zirconium silicon telluride (ZrSiTe) in P4/nmm / r²SCAN, for the best-conducting or the mean polarisation / lowest plasmon resonance energy (max-conductivity or avg. polarization): 17.70 eV
intermetallic LiIn3 in P63/mmc / PBE / net spin moment: 0.00 μ_B/atom